Simulation summary

r²SCAN+rVV10 run on K7O2I2Cl [I4/mmm] finished: I quadrupolar coupling magnitude = 8.89 MHz, highest nuclear quadrupole resonance frequency of iodine = 2.67 MHz, V_zz(Cl) = -0.79 ×10²¹ V/m², chlorine electric field gradient (EFG) asymmetry parameter = 0.00, Cl quadrupolar coupling magnitude = 1.57 MHz, highest nuclear quadrupole resonance frequency of chlorine = 0.785 MHz
r²SCAN run on AlLaPt4Sc2 [R-3m] finished: real part of the relative permittivity at 633 nm = -13, dielectric loss factor ε″ at 633 nm wavelength = 23
r²SCAN run on HfIrO6Sr2 [Fm-3m] finished: 400–700 nm absorption cross section per volume of a sphere in water in the small-particle limit = 0.88 μm²/μm³, 700–1350 nm absorption cross section per volume of a sphere in water in the small-particle limit = 2.3 μm²/μm³
r²SCAN run on DyAuGe [P63mc] finished: DOS at the Fermi level (SOC included) = 0.12 per eV per atom
r²SCAN run on Ca2O6OsTl3 [C2/m] finished: electron density-of-states effective mass = 0.75 mₑ, conduction-band effective DOS at 300 K = 1.6e+19 cm⁻³, energy of the next same-spin conduction band above the lowest conduction band = 0.87 eV, effective hole mass = 2.5 mₑ, density of states effective mass of holes = 5.5 mₑ, effective density of states in the valence band at 300 K = 3.3e+20 cm⁻³
r²SCAN run on AlLa3MnS7 [P6_3] finished: total magnetic moment per atom = 0.00 μ_B/atom
r²SCAN run on Al8CuRh2 [C2/m] finished: shear elastic modulus = 47.0 GPa, Young's modulus = 126 GPa, Poisson ratio = 0.34, volumetric mass density = 4.91 g cm⁻³, bulk modulus = 130 GPa, universal anisotropy = 1.3
r²SCAN+rVV10 run on Ba2PSbZn [P2_1/m] finished: V_zz(Zn) = 11.4 ×10²¹ V/m², zinc electric field gradient (EFG) asymmetry parameter = 0.58, Zn quadrupolar coupling magnitude = 33.7 MHz, highest nuclear quadrupole resonance frequency of zinc = 9.56 MHz, V_zz(Sb) = 10.9 ×10²¹ V/m², antimony electric field gradient (EFG) asymmetry parameter = 0.78
r²SCAN with spin–orbit coupling run on CsRbSnTeS2 [C2/m] finished: VB spin splitting = 0.00 meV, spin-splitting parameter α of the valence band = 0.00 eV Å, spin-orbit-induced spin splitting in the conduction band = 0.00 meV, conduction-band spin-splitting constant α = 0.00 eV Å
r²SCAN run on CdCeO8V2 [I-4m2] finished: electron density-of-states effective mass = 42 mₑ, conduction-band effective DOS at 300 K = 6.7e+21 cm⁻³, spacing of the two lowest CBs = 0.00 eV, effective hole mass = 4.7 mₑ, density of states effective mass of holes = 6.5 mₑ, effective density of states in the valence band at 300 K = 4.2e+20 cm⁻³
HSE06 run on AgBaF7Zn [P2_1/c] finished: calculated band gap = 2.70 eV
r²SCAN run on CaN2OW [Pmc2_1] finished: per-atom electron population of the occupied W(5d) states = 3.4, occupied W 5d band centre relative to the VBM = -4.42 eV, per-atom electron population of the occupied O(2p) states = 5.1, occupied O 2p band centre relative to the VBM = -3.32 eV, per-atom electron population of the occupied N(2p) states = 4.2, occupied N 2p band centre relative to the VBM = -2.78 eV
r²SCAN run on As4Hf2Ni3PdTi [Pm] finished: Hf-5d N(E_F) per eV per Hf atom = 0.14, Ti-3d N(E_F) per eV per Ti atom = 0.27, Ni-3d N(E_F) per eV per Ni atom = 0.12, Pd-4d N(E_F) per eV per Pd atom = 0.055, As-4s N(E_F) per eV per As atom = 0.003, As-4p N(E_F) per eV per As atom = 0.053
r²SCAN run on Al5CePt [P4/mmm] finished: density of states at the Fermi level = 0.45 per eV per atom
r²SCAN run on AuIn3PdSc3 [P-6] finished: real part of the relative permittivity at 633 nm = -4.0, dielectric loss factor ε″ at 633 nm wavelength = 18
r²SCAN run on Sc4Y3 [Immm] finished: bare plasma frequency ω_pl = 1.90 eV, Fermi-surface rms average of v_F = 1.99 ×10⁵ m/s, figure of merit ρ_0λ = 29.5 ×10⁻¹⁶ Ω m², ħω_p,min = 1.46 eV, Drude plasma energy (maximum over directions) = 2.09 eV, ρλ product along the best axis = 24.1 ×10⁻¹⁶ Ω m²
HSE06 run on As3LaZn3 [P6_3/m] finished: calculated band gap = 0.88 eV
r²SCAN+rVV10 run on Ce3Rb4S8U [R-3m] finished: atomic volume = 29.4 A^3/atom
r²SCAN run on copper nickel tin sulfide (Cu2NiSnS4) [C2] finished: Ni-site μ_spin magnitude (incl. SOC) = 1.21 μB
r²SCAN+rVV10 run on KAgAmTe3 [Cmcm] finished: centre of gravity of the occupied Am 5f states with respect to the Fermi energy = -0.86 eV, per-atom electron population of the occupied Te(5s) states = 1.7, centre of gravity of the occupied Te 5s states with respect to the Fermi energy = -10.39 eV, per-atom electron population of the occupied Te(5p) states = 4.5, centre of gravity of the occupied Te 5p states with respect to the Fermi energy = -1.77 eV
r²SCAN+rVV10 run on Cl16Hg3Tl10 [I4/m] finished: compression modulus = 23 GPa
r²SCAN run on IrO8SrV2 [P-3m1], 193Ir Mössbauer parameters finished: chemical isomer shift of Ir relative to iridium metal = -0.86 mm/s
r²SCAN+rVV10 run on C16H16CuO4 [P-1] finished: effective density of states in the valence band at 300 K = 3.3e+20 cm⁻³, energy separation to the next valence band of the same spin = 0.02 eV, energy offset to the valence-band maximum of the other spin channel = 0.29 eV
r²SCAN run on InMg7 [I4/mmm] finished: enthalpy of formation = -0.04 eV/atom